Calculated properties

At the Boltzmann equation in r2SCAN level, CaLa2CeN4 in C2/m, No. 12 (temperature: 300) shows a Tr(κL)/3 at 300 K from DFT (r2SCAN) and the Boltzmann transport equation of 2.36 W m⁻¹ K⁻¹, a smallest principal value of the lattice thermal conductivity tensor at 300 K from the Boltzmann transport equation with r²SCAN of 1.99 W m⁻¹ K⁻¹, a ratio of κL in the most conductive direction to that in the least conductive at 300 K (Boltzmann transport, r²SCAN) of 1.47, a mean ratio of phonon line width to phonon frequency at 300 K (DFT-BTE, r2SCAN) of 6.51 % and a relative coherence contribution to the lattice thermal conductivity at 300 K (BTE, r2SCAN) of 20.72 %. According to Boltzmann equation in r2SCAN, BeGa2GeN4 in Pmn21 (temperature: 300) has a Tr(κL)/3 at 300 K from DFT (r2SCAN) and the Boltzmann transport equation of 67.79 W m⁻¹ K⁻¹, a lattice thermal conductivity along the least conductive direction at 300 K (r2SCAN) of 62.5 W m⁻¹ K⁻¹, a ratio of κL in the most conductive direction to that in the least conductive at 300 K (Boltzmann transport, r²SCAN) of 1.13, a mean ratio of phonon line width to phonon frequency at 300 K (DFT-BTE, r2SCAN) of 0.30 % and a relative coherence contribution to the lattice thermal conductivity at 300 K (BTE, r2SCAN) of 0.23 %.